Calculated properties

crystal; case; functional; remark; mean nearest-neighbor distance of I [Å]; displacement of I from the lattice site [Å]; mean nearest-neighbor distance of the replaced atom in the undoped host [Å]
CdTe (F-43m) with I on 1.56% of the Te sites (2.3×10²⁰ cm⁻³); periodic array of neutral dopants, at the undoped r2SCAN+rVV10 lattice, site symmetry -43m; r²SCAN; not checked against measurements; 3.061; 0.00; 2.822